Simulation summary

With r2SCAN on HSE06 geometries, we obtain for the (Lu_Hf + Nb_Hf) complex in monoclinic HfO₂ (charge -1, spin 1/2, about C1 symmetry) a sum of Hf atomic spin populations of 0.06 electrons, a sum of Lu atomic spin populations of 0.00 electrons, a sum of Nb atomic spin populations of 0.74 electrons and a sum of O atomic spin populations of 0.20 electrons.

With r2SCAN on HSE06 geometries, we obtain for Hf on Si's site next to Mg on Si's site in alpha-quartz SiO2 (P3221) (charge -1, spin 1/2, about C1 symmetry) (remark: HSE06, which gave the structure, may spread the hole too far) a sum of Hf atomic spin populations of 0.00 electrons, a sum of Mg atomic spin populations of -0.01 electrons, a sum of O atomic spin populations of 1.01 electrons and a sum of Si atomic spin populations of 0.00 electrons.

With DD-PBE0 on HSE06 geometries, we obtain for Mn on Hf's site in HfZrO4 (Pc) (polar orthorhombic phase, Hf and Zr in alternate (001) planes, charge +1, spin 2, about C1 symmetry) (remark: a state with opposed spins is lower; the ground state is unsure) a sum of Hf atomic spin populations of 0.00 electrons, a sum of Mn atomic spin populations of 2.93 electrons, a sum of O atomic spin populations of 1.06 electrons and a sum of Zr atomic spin populations of 0.01 electrons.